Within r²SCAN+D3(BJ), SbF3 in P6_3 (at 4 GPa) is found to have a calculated min. direct gap of 5.152 eV.